Task: estimate the r²SCAN result for the (010) surface of Mo6WNb3 [P2_1/m, No. 11] (4.5 Å slab).
Answer: theoretical bandgap energy 0.00 eV

Task: estimate the MACE-MPA-0 (machine-learned potential) result for Pt5Zn3 [Cmmm].
Answer: formation enthalpy -0.46 eV per atom

Q: What does PBEsol give for Sn2PtCo3U4 [Amm2, No. 38]?
A: The Pt–neighbour distance averaged over the 9 closest atoms is 2.869 angstrom.

Task: estimate the r²SCAN result for the (100) surface of Pt5Rh5Nb2 [C2/m, No. 12] (5.2 Å slab).
Answer: surface energy σ 2.33 J/m^2

Task: estimate the PET-MAD-S 1.6 (machine-learned potential) result for the (001) surface of InBa2O4 [I4/mmm, No. 139] (13.2 Å slab).
Answer: surface energy σ 0.58 J/m^2

Task: estimate the HISS result for a 2D sheet of silicon(II) sulfide [Cmc2_1, No. 36] (2-layer-thick film).
Answer: theoretical bandgap energy 1.22 eV

Q: What does r²SCAN give for VW2Si6 [I4/mmm]?
A: The V/N is 13.1 Å³/atom.

Task: estimate the r²SCAN result for the (100) surface of double perovskite CuIrSr2O6 (10.6 Å slab) (remark: not the ground state; doubtful).
Answer: magnetization M 0.20 μ_B/atom

Task: estimate the PBEsol result for a slab model of the (10-10) surface of Al6Ga2Fe (film thickness ~12 Å, plane indexed on the ordered lattice).
Answer: electron work function 4.34 eV

Task: estimate the r2SCAN+D3(BJ)+SOC result for Ga2BAs2Sb [Imm2, No. 44] (remark: doubtful: it includes the strain energy of another functional's geometry).
Answer: formation enthalpy -0.16 eV per atom

Q: What does LDA give for the (100) surface of ordered PbSe0.4Te0.6 [Immm, No. 71] (6.7 Å slab) (remark: doubtful: the cells may differ in a second way, such as a distortion that only some of them made, so their differences needn't come from the stated change)?
A: The IP is 4.85 eV.

Task: estimate the WC result for the neutral point defect Ni_Ga in GaNiSc2 [P4/mmm, No. 123] (32-atom supercell).
Answer: density of states N(E) averaged over approximately E_F ± 0.4 eV 0.676 states/eV per atom

Q: What does PBEsol give for the point defect Si_P (site 2 of 4) in Ga4NP2As [Cm, No. 8] (sublattice concentration 1/12)?
A: The substitutional energy is 1.58 eV.

Task: estimate the r2SCAN+D3(BJ)-ATM result for the point defect Na_Ca (site 3 of 3) in breyite (monocalcium silicate) [P-1, No. 2] (sublattice concentration 1/6).
Answer: net spin magnetization integrated over the cell 1 μ_B and max. atomic spin moment m_s 0.410 μ_B

Q: What does WC give for the (100) surface of Zn3CdMgTe5 [Imm2, No. 44] (8.8 Å slab) (remark: doubtful: it includes the strain energy of another functional's geometry)?
A: The surface energy σ is 0.35 J/m^2.

Task: estimate the PBEsol result for Ga2PdMn [P4/mmm, No. 123].
Answer: longitudinal sound velocity v_l (polycrystalline) 5.062 km s⁻¹, transverse wave speed c_T in a polycrystalline solid 2.566 km s⁻¹ and θ_D from elastic constants 360.0 K

Task: estimate the r²SCAN result for the point defect Ni_Al in AlPd2Y [P6_3/mmc, No. 194] (sublattice concentration 1/8).
Answer: density of states N(E) averaged over approximately E_F ± 0.4 eV 0.520 states/eV per atom

Task: estimate the AM05 result for the point defect As_S in TaRb3S2Se2 [Fmm2, No. 42] (25% As-doped).
Answer: theoretical maximum bandgap in the neighbourhood of the Fermi energy 1.629 eV and theoretical energy separation between the highest filled and lowest empty states 0.000 eV

Task: estimate the MACE-MPA-0 (machine-learned potential) result for SnZrO4 [I4_1/a, No. 88].
Answer: V/N 11.9 Å³/atom

Q: What does PBEsol give for Y2Sc5GaN8 [C222]?
A: The theoretical maximum bandgap in the neighbourhood of the Fermi energy is 0.245 eV and the theoretical energy separation between the highest filled and lowest empty states is 0.245 eV.

Q: What does r²SCAN give for HgAuZr2 [Fmmm, No. 69]?
A: The theoretical bandgap energy is 0.00 eV.

Task: estimate the HISS result for Co2RhLa6 [P-31m, No. 162].
Answer: density of states N(E) averaged over approximately E_F ± 0.2 eV 0.735 states/eV per atom

Task: estimate the r²SCAN result for copper zinc tin sulphide [Pmc2_1, No. 26].
Answer: lattice constant a 7.616 angstrom, unit-cell parameter b 6.621 angstrom, unit cell dimension c 6.322 angstrom, density 4.578 g/cm³, ⟨d_NN⟩ 2.303 angstrom and Cu–neighbour distance averaged over the 4 closest atoms 2.299 angstrom
In experiments on Cu2ZnSnS4 (kesterite, I-4), the density is 4.6 g/cm³ (X-ray density from cell and atomic weights, approximate).

Task: estimate the HSE06+D3(BJ) result for a sheet of YGaI [P-3m1] (2 layers).
Answer: electron work function 4.18 eV